[DFT-r2SCAN] niobium nitride (NbN) (space group P-6m2), vacancy-mediated Na diffusion, on Nb's site, paired with a vacancy of Nb (remark: a structure wasn't relaxed in its final electronic state): Bader charge of Na (at the transition state) = 0.78 e, magnetic moment of Na (at the transition state) = 0.04 μB, relaxation volume (at the transition state) = -4.7 Å³, shortest Na-N distance (at the transition state) = 2.18 Å, shortest Na-Nb distance (at the transition state) = 2.48 Å
[DFT-r2SCAN] interstitial Na in amorphous Hf41Si11N48, relaxed from the largest voids, mean over sites (remark: a learned potential made the glass): Bader charge of Na (at rest) = 0.81 e, Bader volume of Na (at rest) = 7.7 Å³, magnetic moment of Na (at rest) = 0 μB, distance from Na to its nearest atom (at rest) = 2.32 Å
[r2SCAN (VASP)] gallium phosphide (GaP) (space group F-43m), interstitial sodium at a coherent (111) twin boundary, a rotation twin, charge +1: Bader charge of Na (on the lowest site in the fault) = 0.8 e, shortest Na-P distance (on the lowest site in the fault) = 2.626 Å, Bader charge of Na (far from the fault) = 0.8 e, shortest Na-Ga distance (far from the fault) = 2.561 Å
[DFT-r2SCAN] niobium nitride (Nb4N3) (space group I4/mmm), vacancy-mediated Na diffusion, on Nb's site, paired with a vacancy of Nb: Bader charge of Na (at the transition state) = 0.80 e, magnetic moment of Na (at the transition state) = 0 μB, relaxation volume (at the transition state) = -1.3 Å³, shortest Na-N distance (at the transition state) = 2.23 Å, shortest Na-Nb distance (at the transition state) = 2.81 Å
[DFT-r2SCAN] ruthenium silicide (RuSi) (space group Pm-3m), Na_{Si} defect: Bader charge of Na = 0.75 e, magnetic moment of Na = 0 μB, relaxation volume = 1.6 Å³, shortest Na-Ru distance = 2.63 Å, shortest Na-Si distance = 2.87 Å
[DFT-r2SCAN] Zr-site Na in amorphous Cu50Zr50, mean over sites (remark: a learned potential made the glass): Bader charge of Na = 0.73 e, Bader volume of Na = 7.9 Å³, magnetic moment of Na = 0 μB, distance from Na to its nearest atom = 2.72 Å
[DFT-r2SCAN] Zr-site Na in amorphous Ni50Zr50, mean over sites (remark: a learned potential made the glass): Bader charge of Na = 0.72 e, Bader volume of Na = 7.8 Å³, magnetic moment of Na = 0 μB, distance from Na to its nearest atom = 2.67 Å